Formula  Symmetry  Case  Theory  Result
Ni3Cr4NbO12  P1  start: HSE06  spin-polarised G₀W₀@HSE06  E(lowest unoccupied d) − E_CBM (G₀W₀/HSE06) 0.00 eV
ZrTi2NbVN5  R3m  -  DFT-r2SCAN  formation energy -1.59 eV per atom
Ca5Pd3N5  P4/mmm, no. 123  u: 9.3, j: 0.93, double counting: fixed, bands: pbesol, kelvin: 600  PBEsol+DMFT at 600 K with U = 9.3 eV, J = 0.93 eV and a fixed double counting, paramagnetic  PM-state E_gap (DMFT) 0.0 eV; ratio of the DMFT effective mass to the band mass 1.25; DMFT Sommerfeld coefficient Cel/T per formula unit 25.7 mJ/(mol K²); maximum persistent local magnetic moment along one axis in the paramagnetic state (DMFT) 0.25 Bohr magnetons; largest instantaneous local magnetic moment along one axis from DMFT 0.98 Bohr magnetons
La2Th2Pu  I4/mmm, no. 139  -  r²SCAN+rVV10  K0 40 GPa
TiO(NO3)2  I-4, no. 82  -  r²SCAN+rVV10  average volume per atom 13.0 A^3/atom
CuPt3CrS5  C2/m, no. 12  -  r²SCAN+rVV10  volumetric mass density 7.92 g/cm3; energy relative to competing phases 58 meV per atom; atomization energy per atom 4.73 eV per atom
CaMo2O4  I-4m2, no. 119  -  DFT-HSE06  largest atom-resolved magnetic moment 1.45 Bohr magnetons; magnetisation μ0M 0.00 T
YCuAlP  Pmmn  -  r²SCAN+rVV10  volumetric mass density 4.69 g/cm3; energy relative to competing phases 51 meV per atom; atomization energy per atom 4.95 eV per atom; density of states at the Fermi level 0.18 per eV per atom
LiZn2ScS4  P-3m1, no. 164  -  r²SCAN+rVV10  modulus of rigidity (G) 32 GPa; E-modulus 82 GPa
Ti7TaFe8  Pm-3m  -  DFT-r2SCAN  K0 147 GPa
LuCoC  P21/c, no. 14  -  DFT-r2SCAN  volumetric mass density 10.36 g/cm3; energy relative to competing phases 161 meV per atom; atomization energy per atom 5.79 eV per atom; density of states at the Fermi level 0.53 per eV per atom
FeCoRhSbAs4  Pc, no. 7  -  r²SCAN+rVV10  largest atom-resolved magnetic moment 2.42 Bohr magnetons; magnetisation μ0M 0.00 T; magnitude of the spin polarization at the Fermi level 0.00 %; energy of the lowest non-ferromagnetic order relative to the ferromagnetic state -39 meV per magnetic atom